Computed values

We ran DFT (r2SCAN) on Al1 As3 In2 in Cmc21 and found that its electronic permittivity by r2SCAN is 10.20.

We ran DFT (r2SCAN) on the (100) Al2 C3 W1 surface in Cmc21 and found that its ionization potential is 5.29 eV.

We ran DFT (r2SCAN) on ordered MgIn0.25Ga1.75Te4 in P-4 and found that its formation energy is -0.60 eV per atom.

When Cs1 Hf5 S16 Sc25 Se32 in P2/m is calculated with r²SCAN+rVV10, the formation energy is -1.93 eV per atom.

We ran DFT (r2SCAN) on Cu2NiSi in F-43m and found that its formation energy is -0.17 eV per atom.

We ran r²SCAN+rVV10 on the (10-10) facet of copper vanadium telluride (Cu3VTe4) in P3m1 and found that its surface energy is 0.33 J/m².

When Al1 B6 Mn5 in Pmmm is calculated with DFT (r2SCAN), the net magnetic moment is 0.00 μB per atom.

We ran DFT (r2SCAN) on Pb8Zr7TcO24 in R3 and found that its formation energy is -2.56 eV per atom.